DFT-LDA predicts that wurtzite SiGe (space group #186) has an energy relative to the R-3m structure of 18.70 meV/atom. PET-OMat-S (machine-learned potential) gives CdI2-type FeCl<sub>2</sub> (initially octahedrally coordinated, 1T) (remark: doubtful: it includes the strain energy of another functional's geometry) an energy relative to the R-3m structure of 0.72 meV/atom. optB86b-vdW gives PtTe (space group #225) (remark: doubtful: it includes the strain energy of another functional's geometry) an energy relative to the R-3m structure of 147.0 meV/atom. WC gives NbMo (space group #65) (remark: doubtful: it includes the strain energy of another functional's geometry) an energy relative to the R-3m structure of -348.1 meV/atom. MACE-MPA-0 (machine-learned potential) predicts that HfZrO<sub>4</sub> (space group #88) has an energy relative to the R-3m structure of -31.17 meV/atom. MACE-MPA-0 (machine-learned potential) predicts that norsethite BaMgC<sub>2</sub>O<sub>6</sub> (space group #167) has an energy relative to the R-3m structure of -2.30 meV/atom. LDA+U gives tetragonal LiCoO2 (space group P4/mmm, tetragonal) (remark: doubtful) an energy relative to the R-3m structure of 278.7 meV/atom. SevenNet-0 (machine-learned potential) predicts that AlB2-type CaSi2 (space group P6/mmm) has an energy relative to the R-3m structure of 58.05 meV/atom. DFT-LDA gives Bi (space group #129) (remark: doubtful: it includes the strain energy of another functional's geometry) an energy relative to the R-3m structure of 23.19 meV/atom. DFT (PBEsol) predicts that MgO (space group Fm-3m) has an energy relative to the R-3m structure of -60.26 meV/atom. DFT-LDA gives CdCl<sub>2</sub> (space group #115) an energy relative to the R-3m structure of 104.4 meV/atom. PET-OMAD-S (machine-learned potential) gives Sb (space group R-3m) (remark: doubtful: it includes the strain energy of another functional's geometry) an energy relative to the R-3m structure of 0.25 meV/atom. MACE-MPA-0 (machine-learned potential) gives Cd<sub>2</sub>SeTe (space group #160) an energy relative to the R-3m structure of -164.5 meV/atom. r²SCAN+D3(BJ) predicts that Ag (remark: doubtful) has an energy relative to the R-3m structure of 1.56 meV/atom. r²SCAN+D3(BJ) predicts that alpha-ScHO2 (space group Pnma) has an energy relative to the R-3m structure of -66.39 meV/atom. DFT-LDA gives Bi2Se3 (space group Immm) (remark: doubtful: it includes the strain energy of another functional's geometry) an energy relative to the R-3m structure of 220.4 meV/atom. DFT (PBE) predicts that Ni<sub>3</sub>Fe (space group #139) (remark: doubtful: it includes the strain energy of another functional's geometry) has an energy relative to the R-3m structure of -63.39 meV/atom. PBE+D3(BJ) gives GaS (space group #194) (remark: doubtful) an energy relative to the R-3m structure of 240.1 meV/atom. SevenNet-0 (machine-learned potential) gives In (space group I4/mmm) (remark: doubtful) an energy relative to the R-3m structure of 0.13 meV/atom. DFT (PBEsol) predicts that Pb<sub>2</sub>SSe (space group #123) has an energy relative to the R-3m structure of 13.09 meV/atom. PET-OMat-S (machine-learned potential) predicts that MgO2 (space group Pa-3) has an energy relative to the R-3m structure of -64.62 meV/atom. PET-OMAD-S (machine-learned potential) gives TiTaN2 (space group I41/amd) an energy relative to the R-3m structure of -3.92 meV/atom. rev-vdW-DF2 gives 3R-WS2 (space group R3m) an energy relative to the R-3m structure of -283.9 meV/atom. RPBE gives AgBiS<sub>2</sub> (space group #141) (remark: doubtful: it includes the strain energy of another functional's geometry) an energy relative to the R-3m structure of 38.98 meV/atom. MACE-MPA-0 (machine-learned potential) gives HfSnO<sub>4</sub> (space group #14) an energy relative to the R-3m structure of -118.7 meV/atom. r²SCAN+rVV10 gives YCl (space group #186) an energy relative to the R-3m structure of 163.7 meV/atom. SevenNet-0 (machine-learned potential) gives tetragonal HfNbO4 (space group I4_1/a) an energy relative to the R-3m structure of -18.42 meV/atom. r2SCAN meta-GGA predicts that SiSn (space group #186) (remark: doubtful: it includes the strain energy of another functional's geometry) has an energy relative to the R-3m structure of -94.25 meV/atom. PET-OMat-S (machine-learned potential) predicts that CuFeSe2 (space group P-42m) (remark: not the ground state) has an energy relative to the R-3m structure of -110.0 meV/atom. GFN1-xTB (tight binding) predicts that SiC (space group P63/mmc) has an energy relative to the R-3m structure of 258.7 meV/atom. PET-MAD-S 1.6 (machine-learned potential) predicts that CuPt-ordered InGaSb<sub>2</sub> has an energy relative to the R-3m structure of -233.6 meV/atom. PBE+D3(BJ) gives CaGe<sub>2</sub> (space group #65) (remark: doubtful: it includes the strain energy of another functional's geometry) an energy relative to the R-3m structure of 98.17 meV/atom.